When Ge3Te4 (space group R-3m) is calculated with r2SCAN+rVV10, the exfoliation energy is 23.5 meV/Å² and the exfoliation energy without the dispersion term is 6.91 meV/Å².
We ran r2SCAN+D4 on Sb2AsS2 (space group C2/m) and found that its exfoliation energy is 28.7 meV/Å² and its exfoliation energy without the dispersion term is 14.9 meV/Å².
When MnSi2Te4 (space group R-3m) is calculated with r2SCAN+rVV10, the exfoliation energy is 20.8 meV/Å².
When Ge4Se3S (space group P-1) is calculated with r2SCAN+D4, the exfoliation energy is 26.6 meV/Å².
When orthorhombic GeS (space group Pnma) is calculated with r2SCAN+D4, the exfoliation energy is 26.9 meV/Å² and the exfoliation energy without the dispersion term is 12.67 meV/Å².
When Ta3SiTe6 (space group Pnma) is calculated with r2SCAN+D4, the exfoliation energy is 18.5 meV/Å².
We ran r2SCAN+rVV10 on Ge2Te3 (space group P-31m) and found that its exfoliation energy is 22.2 meV/Å², its depth of a free layer's highest filled level below the vacuum's is 5.107 eV, its net moment of a free layer is 0 μB per nm², its calculated excess of a free layer's band gap over the crystal's is 0.00 eV and its step in the vacuum level across a free layer is 0.00 eV.
When GaS2 (space group C2/m) is calculated with r2SCAN+rVV10, the exfoliation energy is 17.7 meV/Å² and the exfoliation energy without the dispersion term is 2.6 meV/Å².
We ran r2SCAN+rVV10 on TaSeS (space group P3m1) and found that its exfoliation energy is 23.8 meV/Å².
We ran r2SCAN+D4 on 1T-HfTe2 and found that its exfoliation energy is 15.0 meV/Å² and its exfoliation energy without the dispersion term is 5.14 meV/Å².
We ran r2SCAN+rVV10 on In2Te5(II) and found that its exfoliation energy is 18.7 meV/Å².
We ran r2SCAN+rVV10 on TaNi2Se2 (space group Pnma) and found that its exfoliation energy is 25.09 meV/Å².